Relaxed structures from a DFT study of these cases:
- tricarbonyl(trimethylenemethane)ruthenium adsorbed on bare WC(0001), ending in W
- the reaction Ru(tmm)(CO)3 → Ru(tmm)(CO)2* + CO* (Ru(tmm)(CO)3 = tricarbonyl(trimethylenemethane)ruthenium) on bare WC(0001), ending in W
- the reaction Ru(tmm)(CO)3 → C7H5O3Ru* + H* (by C-H scission; Ru(tmm)(CO)3 = tricarbonyl(trimethylenemethane)ruthenium) on bare WC(0001), ending in W

They can include metastable forms and reference structures, such as a clean host or a free molecule. Learned potentials proposed many of the starting structures, and made any amorphous part.

A slab (C43H6O3RuW48), relaxed in r2SCAN+rVV10 with the first 36 atoms held:
101
Lattice="10.0706 0 0 -5.0353 8.7213 0 0 0 30" pbc="T T F"
W 0 0 6
W 5.035 0 6
W 2.518 1.454 6
W 7.553 1.454 6
W 0 2.907 6
W 5.035 2.907 6
W -2.518 4.361 6
W 2.518 4.361 6
W 0 5.814 6
W 5.035 5.814 6
W -2.518 7.268 6
W 2.518 7.268 6
C 1.678 0 7.416
C 6.714 0 7.416
C -0.839 1.454 7.416
C 4.196 1.454 7.416
C 1.678 2.907 7.416
C 6.714 2.907 7.416
C -0.839 4.361 7.416
C 4.196 4.361 7.416
C -3.357 5.814 7.416
C 1.678 5.814 7.416
C -0.839 7.268 7.416
C 4.196 7.268 7.416
W 0 0 8.833
W 5.035 0 8.833
W 2.518 1.454 8.833
W 7.553 1.454 8.833
W 0 2.907 8.833
W 5.035 2.907 8.833
W -2.518 4.361 8.833
W 2.518 4.361 8.833
W 0 5.814 8.833
W 5.035 5.814 8.833
W -2.518 7.268 8.833
W 2.518 7.268 8.833
C 1.677 0.001 10.246
C -0.838 1.453 10.246
C 4.198 1.454 10.246
C 6.712 2.906 10.246
C -0.839 4.362 10.246
C -0.84 7.266 10.246
C 1.682 2.913 10.252
C 4.194 4.364 10.261
C 1.682 5.814 10.261
C 6.707 5.814 10.252
C 4.194 7.265 10.261
C 1.682 8.716 10.252
W 5.036 -0.001 11.66
W 2.518 1.454 11.66
W 7.553 1.453 11.66
W 0 2.908 11.66
W 5.033 2.91 11.665
W -2.519 4.361 11.659
W 2.518 4.362 11.695
W 0.004 5.814 11.665
W 5.034 5.814 11.695
W -2.519 7.268 11.659
W 2.518 7.267 11.695
W 5.033 8.718 11.665
C 6.708 0.011 13.082
C 9.235 1.442 13.082
C 4.199 1.465 13.082
C 1.672 2.897 13.082
C 6.703 2.91 13.082
C -0.832 4.369 13.082
C 4.201 4.352 13.136
C -3.345 5.814 13.082
C 1.669 5.814 13.136
C -0.831 7.259 13.082
C 4.201 7.276 13.136
C -3.368 8.719 13.082
W 5.018 0.013 14.426
W 2.515 1.432 14.426
W 7.55 1.475 14.426
W -0.017 2.894 14.426
W -2.498 4.353 14.427
W -2.497 7.276 14.426
W 0.016 0.028 14.518
W 5.052 2.879 14.517
W 2.468 4.276 14.537
W -0.033 5.814 14.518
W 5.133 5.815 14.538
W 2.469 7.353 14.538
C 4.278 4.211 16.03
C 1.509 5.817 16.028
C 4.283 7.412 16.027
O 4.859 3.207 16.594
O 0.348 5.817 16.592
O 4.863 8.418 16.592
Ru 3.357 5.813 16.728
H 1.576 4.601 18.55
C 2.658 4.616 18.495
H 5.298 4.878 18.55
C 4.744 5.807 18.494
H 5.307 6.731 18.549
C 2.67 7.018 18.494
H 3.177 3.666 18.551
H 1.588 7.044 18.551
H 3.197 7.963 18.55
C 3.358 5.813 18.827

A slab (C43H6O3RuW48), relaxed in r2SCAN+rVV10 with the first 36 atoms held:
101
Lattice="10.0706 0 0 -5.0353 8.7213 0 0 0 30" pbc="T T F"
W 0 0 6
W 5.035 0 6
W 2.518 1.454 6
W 7.553 1.454 6
W 0 2.907 6
W 5.035 2.907 6
W -2.518 4.361 6
W 2.518 4.361 6
W 0 5.814 6
W 5.035 5.814 6
W -2.518 7.268 6
W 2.518 7.268 6
C 1.678 0 7.416
C 6.714 0 7.416
C -0.839 1.454 7.416
C 4.196 1.454 7.416
C 1.678 2.907 7.416
C 6.714 2.907 7.416
C -0.839 4.361 7.416
C 4.196 4.361 7.416
C -3.357 5.814 7.416
C 1.678 5.814 7.416
C -0.839 7.268 7.416
C 4.196 7.268 7.416
W 0 0 8.833
W 5.035 0 8.833
W 2.518 1.454 8.833
W 7.553 1.454 8.833
W 0 2.907 8.833
W 5.035 2.907 8.833
W -2.518 4.361 8.833
W 2.518 4.361 8.833
W 0 5.814 8.833
W 5.035 5.814 8.833
W -2.518 7.268 8.833
W 2.518 7.268 8.833
C 4.196 1.454 10.248
C 6.718 0 10.256
C -0.837 1.45 10.259
C 1.679 2.909 10.251
C 6.715 2.906 10.251
C -0.839 4.361 10.251
C 4.195 4.364 10.256
C 1.68 5.818 10.259
C 6.709 5.814 10.259
C -0.841 7.267 10.251
C 4.196 7.268 10.268
C -3.359 8.718 10.256
W 5.038 0.001 11.659
W 2.517 1.451 11.659
W 7.553 1.453 11.666
W 0 2.906 11.665
W 5.033 2.909 11.659
W -2.519 4.362 11.665
W 2.518 4.361 11.666
W 0.001 5.815 11.665
W 5.035 5.816 11.683
W -2.518 7.269 11.666
W 2.519 7.268 11.683
W 5.034 8.72 11.683
C 6.709 0.022 13.1
C 4.196 1.454 13.085
C 9.223 1.452 13.13
C 1.682 2.913 13.082
C 6.717 2.901 13.082
C 4.18 4.346 13.1
C -0.839 4.361 13.085
C -3.355 5.822 13.13
C 1.684 5.808 13.13
C -0.846 7.268 13.082
C -3.336 8.715 13.1
C 4.196 7.268 13.155
W 2.519 1.464 14.432
W 0.031 2.934 14.439
W 5.043 2.901 14.432
W 7.561 4.32 14.439
W -0.039 5.828 14.439
W -0.01 8.717 14.432
W 0.02 0.048 14.511
W 7.513 1.475 14.513
W 2.519 4.315 14.513
W 5.066 5.773 14.511
W -2.479 7.292 14.513
W 2.466 7.262 14.511
C 8.591 0.349 16.104
C 2.951 5.813 16.104
C -3.993 6.918 16.104
O 7.894 1.246 16.65
O 2.523 4.76 16.649
O -2.868 7.074 16.649
Ru 4.196 7.267 16.741
C 4.647 5.955 18.51
C 2.835 7.532 18.511
C 5.107 8.313 18.51
H -0.265 0.62 18.57
H 3.961 5.12 18.571
H 5.706 5.733 18.569
H 2.113 6.726 18.571
H -3.898 8.136 18.571
H 2.456 8.544 18.572
C 4.197 7.267 18.841

A slab (C43H6O3RuW48), relaxed in r2SCAN+rVV10 with the first 36 atoms held:
101
Lattice="10.0706 0 0 -5.0353 8.7213 0 0 0 30" pbc="T T F"
W 0 0 6
W 5.035 0 6
W 2.518 1.454 6
W 7.553 1.454 6
W 0 2.907 6
W 5.035 2.907 6
W -2.518 4.361 6
W 2.518 4.361 6
W 0 5.814 6
W 5.035 5.814 6
W -2.518 7.268 6
W 2.518 7.268 6
C 1.678 0 7.416
C 6.714 0 7.416
C -0.839 1.454 7.416
C 4.196 1.454 7.416
C 1.678 2.907 7.416
C 6.714 2.907 7.416
C -0.839 4.361 7.416
C 4.196 4.361 7.416
C -3.357 5.814 7.416
C 1.678 5.814 7.416
C -0.839 7.268 7.416
C 4.196 7.268 7.416
W 0 0 8.833
W 5.035 0 8.833
W 2.518 1.454 8.833
W 7.553 1.454 8.833
W 0 2.907 8.833
W 5.035 2.907 8.833
W -2.518 4.361 8.833
W 2.518 4.361 8.833
W 0 5.814 8.833
W 5.035 5.814 8.833
W -2.518 7.268 8.833
W 2.518 7.268 8.833
C 1.68 0.006 10.247
C -3.355 5.812 10.243
C 6.713 0.002 10.262
C 4.196 1.452 10.258
C 9.226 1.457 10.257
C 1.678 2.912 10.252
C 6.709 2.902 10.259
C -0.84 4.363 10.251
C 4.193 4.358 10.252
C 1.68 5.816 10.258
C -0.835 7.267 10.256
C 4.198 7.27 10.252
W 0.009 0.005 11.657
W 5.037 0.004 11.68
W 2.521 1.461 11.668
W 7.55 1.453 11.682
W -0.004 2.908 11.666
W 5.03 2.905 11.672
W 2.518 4.366 11.674
W 7.549 4.355 11.661
W -0.002 5.809 11.678
W 5.041 5.81 11.654
W -2.522 7.268 11.651
W 2.524 7.27 11.679
C 1.68 0.013 13.071
C 6.712 0.01 13.147
C -0.832 1.451 13.128
C 4.199 1.455 13.139
C 1.679 2.926 13.098
C 6.689 2.905 13.108
C -0.85 4.346 13.076
C 4.196 4.347 13.105
C 1.685 5.814 13.111
C 6.712 5.801 13.074
C -0.86 7.255 13.07
C 4.265 7.267 13.051
W 2.454 1.498 14.437
W -0.016 2.971 14.441
W 7.526 4.325 14.433
W 5.053 5.795 14.424
W -2.559 7.262 14.44
W 0.061 0.01 14.499
W 7.584 1.475 14.518
W 5.028 2.919 14.527
W 2.506 4.4 14.482
W -0.086 5.807 14.536
W 2.655 7.286 14.476
W -0.072 8.715 14.519
O -1.042 7.277 15.677
C 1.408 6.487 15.762
C 8.586 0.172 16.109
C 5.522 1.344 16.132
O 9.713 0.108 16.659
O 5.111 2.389 16.691
Ru 1.694 8.504 16.695
H 2.352 6.366 18.401
H -0.021 7.001 18.389
C 2.61 7.417 18.422
C 0.289 8.037 18.406
H 4.544 0.064 18.475
C 7.044 1.004 18.546
H 3.658 7.667 18.529
H 6.319 1.801 18.646
H 8.087 1.271 18.662
C 1.617 8.374 18.789

A slab (C43H6O3RuW48), relaxed in r2SCAN+rVV10 with the first 36 atoms held:
101
Lattice="10.0706 0 0 -5.0353 8.7213 0 0 0 30" pbc="T T F"
W 0 0 6
W 5.035 0 6
W 2.518 1.454 6
W 7.553 1.454 6
W 0 2.907 6
W 5.035 2.907 6
W -2.518 4.361 6
W 2.518 4.361 6
W 0 5.814 6
W 5.035 5.814 6
W -2.518 7.268 6
W 2.518 7.268 6
C 1.678 0 7.416
C 6.714 0 7.416
C -0.839 1.454 7.416
C 4.196 1.454 7.416
C 1.678 2.907 7.416
C 6.714 2.907 7.416
C -0.839 4.361 7.416
C 4.196 4.361 7.416
C -3.357 5.814 7.416
C 1.678 5.814 7.416
C -0.839 7.268 7.416
C 4.196 7.268 7.416
W 0 0 8.833
W 5.035 0 8.833
W 2.518 1.454 8.833
W 7.553 1.454 8.833
W 0 2.907 8.833
W 5.035 2.907 8.833
W -2.518 4.361 8.833
W 2.518 4.361 8.833
W 0 5.814 8.833
W 5.035 5.814 8.833
W -2.518 7.268 8.833
W 2.518 7.268 8.833
C 4.196 7.268 10.248
C 1.68 -0.001 10.251
C 6.714 0.002 10.251
C -0.841 1.457 10.256
C 4.196 1.454 10.251
C 1.674 2.907 10.259
C 6.715 2.911 10.259
C -0.839 4.361 10.268
C 4.195 4.36 10.252
C -3.353 5.814 10.256
C 1.676 5.811 10.255
C -0.837 7.265 10.259
W -0.002 0.002 11.659
W 2.517 1.455 11.665
W 7.554 1.454 11.666
W 0 2.908 11.683
W 5.037 2.907 11.665
W -2.516 4.361 11.683
W 2.517 4.361 11.666
W -0.001 5.813 11.683
W 5.037 5.815 11.659
W -2.518 7.267 11.667
W 2.517 7.266 11.659
W 0 8.72 11.665
C 6.717 0.006 13.083
C 9.215 1.439 13.099
C 4.196 1.454 13.085
C 1.681 2.915 13.13
C 6.719 2.902 13.131
C 4.19 4.361 13.082
C -3.362 5.836 13.099
C 1.7 5.808 13.099
C -0.847 7.266 13.131
C 4.196 7.268 13.084
C -3.354 8.716 13.082
C -0.839 4.361 13.154
W 5.066 0.027 14.44
W 2.526 1.413 14.439
W 4.996 2.921 14.44
W 5.027 5.811 14.432
W 2.519 7.278 14.432
W -5.028 8.715 14.431
W 7.555 1.408 14.514
W 0.031 2.867 14.511
W 2.556 4.385 14.513
W 7.502 4.355 14.511
W 0.021 5.861 14.511
W -2.56 7.29 14.514
C 7.982 2.91 16.105
C 1.042 4.002 16.104
C -1.465 6.172 16.102
O 7.554 1.856 16.647
O 2.169 4.159 16.646
O -2.165 7.069 16.645
Ru -0.839 4.361 16.741
C -0.401 3.05 18.514
C -2.198 4.644 18.51
C 0.081 5.403 18.509
H -1.096 2.222 18.577
H 0.655 2.817 18.574
H 7.143 3.846 18.571
H 1.145 5.215 18.571
H -2.568 5.66 18.567
H -0.245 6.434 18.566
C -0.84 4.366 18.842

A slab (C43H6O3RuW48), relaxed in r2SCAN+rVV10 with the first 36 atoms held:
101
Lattice="10.0706 0 0 -5.0353 8.7213 0 0 0 30" pbc="T T F"
W 0 0 6
W 5.035 0 6
W 2.518 1.454 6
W 7.553 1.454 6
W 0 2.907 6
W 5.035 2.907 6
W -2.518 4.361 6
W 2.518 4.361 6
W 0 5.814 6
W 5.035 5.814 6
W -2.518 7.268 6
W 2.518 7.268 6
C 1.678 0 7.416
C 6.714 0 7.416
C -0.839 1.454 7.416
C 4.196 1.454 7.416
C 1.678 2.907 7.416
C 6.714 2.907 7.416
C -0.839 4.361 7.416
C 4.196 4.361 7.416
C -3.357 5.814 7.416
C 1.678 5.814 7.416
C -0.839 7.268 7.416
C 4.196 7.268 7.416
W 0 0 8.833
W 5.035 0 8.833
W 2.518 1.454 8.833
W 7.553 1.454 8.833
W 0 2.907 8.833
W 5.035 2.907 8.833
W -2.518 4.361 8.833
W 2.518 4.361 8.833
W 0 5.814 8.833
W 5.035 5.814 8.833
W -2.518 7.268 8.833
W 2.518 7.268 8.833
C 1.679 8.72 10.25
C -0.835 1.45 10.253
C 4.196 1.455 10.25
C 1.681 2.907 10.251
C 6.716 2.908 10.251
C -0.842 4.359 10.25
C 4.199 4.363 10.258
C 1.677 5.815 10.252
C 6.71 5.816 10.264
C -0.847 7.268 10.252
C 4.199 7.269 10.263
C -3.357 8.72 10.262
W 0.002 0 11.685
W 5.029 0.002 11.659
W 2.52 1.454 11.666
W 7.559 1.453 11.66
W 0.002 2.906 11.661
W 5.038 2.91 11.666
W 2.517 4.357 11.663
W 7.549 4.36 11.666
W -0.006 5.813 11.659
W 5.035 5.817 11.689
W -2.521 7.269 11.684
W 2.516 7.271 11.664
C 1.679 0.027 13.132
C 6.712 0.005 13.077
C -0.834 1.453 13.098
C 4.19 1.457 13.097
C 1.693 2.899 13.094
C 6.726 2.912 13.094
C 4.19 4.345 13.108
C -0.853 4.352 13.086
C 1.663 5.808 13.091
C 6.709 5.807 13.146
C -0.848 7.273 13.088
C 4.191 7.269 13.127
W 7.565 1.433 14.434
W 0.011 2.939 14.428
W 5.072 2.866 14.443
W -0.017 5.816 14.424
W 0.029 8.72 14.43
W 0.03 0.057 14.529
W 2.544 1.476 14.527
W -2.497 4.326 14.511
W 2.516 4.37 14.456
W 4.918 5.84 14.509
W -2.481 7.219 14.524
W 2.465 7.261 14.459
C 1.577 0.259 16.12
C -2.841 5.814 16.199
C 3.226 5.873 16.213
H 2.376 6.643 16.346
H 2.67 4.926 16.517
O 2.319 1.175 16.61
O -2.485 4.695 16.635
Ru -4.066 7.216 16.864
C 4.098 6.245 17.379
H 3.373 8.286 17.418
H 5.276 4.436 17.511
C 5.081 5.41 17.945
C 4.051 7.578 17.88
C -3.177 7.656 18.483
H 4.266 7.745 18.927
H 5.33 5.52 18.993
O -2.584 7.917 19.425

A slab (C43H6O3RuW48), relaxed in r2SCAN+rVV10 with the first 36 atoms held:
101
Lattice="10.0706 0 0 -5.0353 8.7213 0 0 0 30" pbc="T T F"
W 0 0 6
W 5.035 0 6
W 2.518 1.454 6
W 7.553 1.454 6
W 0 2.907 6
W 5.035 2.907 6
W -2.518 4.361 6
W 2.518 4.361 6
W 0 5.814 6
W 5.035 5.814 6
W -2.518 7.268 6
W 2.518 7.268 6
C 1.678 0 7.416
C 6.714 0 7.416
C -0.839 1.454 7.416
C 4.196 1.454 7.416
C 1.678 2.907 7.416
C 6.714 2.907 7.416
C -0.839 4.361 7.416
C 4.196 4.361 7.416
C -3.357 5.814 7.416
C 1.678 5.814 7.416
C -0.839 7.268 7.416
C 4.196 7.268 7.416
W 0 0 8.833
W 5.035 0 8.833
W 2.518 1.454 8.833
W 7.553 1.454 8.833
W 0 2.907 8.833
W 5.035 2.907 8.833
W -2.518 4.361 8.833
W 2.518 4.361 8.833
W 0 5.814 8.833
W 5.035 5.814 8.833
W -2.518 7.268 8.833
W 2.518 7.268 8.833
C 4.194 7.267 10.249
C 1.682 0.001 10.261
C 6.714 0.003 10.255
C -0.838 1.458 10.259
C 4.196 1.454 10.255
C 1.675 2.902 10.26
C 6.718 2.909 10.256
C -0.84 4.361 10.262
C 4.195 4.359 10.253
C -3.353 5.817 10.255
C 1.677 5.812 10.254
C -0.838 7.267 10.258
W 5.037 0.003 11.662
W 2.519 1.454 11.675
W 7.556 1.457 11.669
W -0.001 2.908 11.686
W 5.038 2.908 11.658
W -2.512 4.37 11.677
W 2.516 4.358 11.661
W -0.003 5.817 11.67
W 5.038 5.807 11.659
W -2.514 7.269 11.674
W 2.512 7.261 11.66
W 5.03 8.718 11.66
C 6.717 0.007 13.113
C -0.842 1.467 13.096
C 4.209 1.455 13.092
C 1.685 2.906 13.119
C 6.725 2.917 13.106
C -0.847 4.376 13.129
C 4.201 4.358 13.092
C -3.354 5.828 13.113
C 1.676 5.816 13.099
C 4.171 7.221 13.058
C -0.841 7.268 13.112
C -3.349 8.715 13.129
W 5.045 0.012 14.447
W 2.554 4.365 14.44
W 5.003 5.817 14.44
W 2.517 7.238 14.449
W 4.964 8.674 14.423
W 2.596 1.455 14.48
W 7.561 1.465 14.524
W 5.022 2.91 14.452
W 7.523 4.405 14.472
W 0.006 5.844 14.481
W -2.477 7.262 14.503
W 0.053 2.986 14.57
C 1.087 0.327 15.999
C 6.622 2.777 16.137
C 0.24 4.237 16.102
O 2.367 0.061 16.203
C 6.609 0.185 16.155
H 5.521 0.131 16.493
H 5.536 2.832 16.48
H 7.11 3.648 16.636
H 2.068 8.039 16.647
Ru -0.493 1.327 16.686
C 7.242 1.481 16.71
O 0.273 5.118 16.918
C 7.911 1.477 17.984
C 0.73 1.97 17.958
H 7.831 0.568 18.577
O 1.543 2.436 18.624
H 7.87 2.384 18.579

A slab (C43H6O3RuW48), relaxed in r2SCAN+rVV10 with the first 36 atoms held:
101
Lattice="10.0706 0 0 -5.0353 8.7213 0 0 0 30" pbc="T T F"
W 0 0 6
W 5.035 0 6
W 2.518 1.454 6
W 7.553 1.454 6
W 0 2.907 6
W 5.035 2.907 6
W -2.518 4.361 6
W 2.518 4.361 6
W 0 5.814 6
W 5.035 5.814 6
W -2.518 7.268 6
W 2.518 7.268 6
C 1.678 0 7.416
C 6.714 0 7.416
C -0.839 1.454 7.416
C 4.196 1.454 7.416
C 1.678 2.907 7.416
C 6.714 2.907 7.416
C -0.839 4.361 7.416
C 4.196 4.361 7.416
C -3.357 5.814 7.416
C 1.678 5.814 7.416
C -0.839 7.268 7.416
C 4.196 7.268 7.416
W 0 0 8.833
W 5.035 0 8.833
W 2.518 1.454 8.833
W 7.553 1.454 8.833
W 0 2.907 8.833
W 5.035 2.907 8.833
W -2.518 4.361 8.833
W 2.518 4.361 8.833
W 0 5.814 8.833
W 5.035 5.814 8.833
W -2.518 7.268 8.833
W 2.518 7.268 8.833
C 1.682 0.001 10.259
C 6.714 0.002 10.26
C -0.839 1.454 10.255
C 4.197 1.454 10.256
C 1.682 2.906 10.259
C 6.714 2.905 10.26
C -0.843 4.365 10.251
C 4.196 4.357 10.256
C -3.355 5.815 10.255
C 1.68 5.814 10.255
C -0.839 7.271 10.256
C 4.193 7.263 10.251
W 5.034 0.006 11.671
W 2.52 1.454 11.674
W 7.56 1.454 11.669
W -0.005 2.913 11.661
W 5.034 2.902 11.671
W -2.52 4.367 11.668
W 2.521 4.361 11.668
W 0 5.825 11.663
W 5.036 5.804 11.663
W -2.514 7.268 11.668
W 2.515 7.262 11.667
W 5.03 8.715 11.661
C 6.727 0.005 13.122
C -0.814 1.454 13.101
C 4.199 1.454 13.115
C 1.691 2.916 13.111
C 6.727 2.902 13.122
C 4.177 4.344 13.116
C -0.859 4.403 13.072
C -3.348 5.827 13.113
C 1.688 5.801 13.113
C 4.176 7.226 13.072
C -0.858 7.284 13.116
C -3.345 8.713 13.111
W 0.004 3.012 14.433
W -0.017 5.847 14.438
W 5.019 5.781 14.438
W 5.04 8.617 14.433
W 5.048 0.017 14.471
W 2.512 1.454 14.469
W 7.633 1.454 14.543
W 5.048 2.891 14.471
W -2.516 4.378 14.465
W 2.525 4.375 14.541
W -2.51 7.254 14.541
W 2.519 7.251 14.465
C 1.262 3.113 16.118
C -3.773 8.516 16.118
C 6.693 0.19 16.203
C 6.693 2.718 16.203
H 5.585 0.162 16.49
H 5.585 2.746 16.49
Ru 0.183 1.453 16.597
C 7.324 1.454 16.73
H 7.155 3.611 16.677
O 2.159 3.817 16.656
O -2.876 7.812 16.656
H 2.119 8.018 16.677
C 8.362 1.454 17.743
C 1.09 1.45 18.273
H 8.381 0.555 18.355
H 8.381 2.354 18.354
O 1.66 1.446 19.265
